Simulation summary

r2SCAN+rVV10 with HSE06 band edges predicts that F-43m TiPtSn(110) on C2/m Ga4GeO8(001) has a ΔE_v (TiPtSn relative to Ga4GeO8) of 3.27 eV and a ΔE_c (TiPtSn relative to Ga4GeO8) of 0.22 eV.
r2SCAN+rVV10 predicts that the P3221 SiO2 (10-10)/F-43m BN (110) interface has a work of separation W_sep of 2.05 J m-2, a shortest film–substrate distance of 1.40 Å and an interface dipole (ID) of 0.06 eV.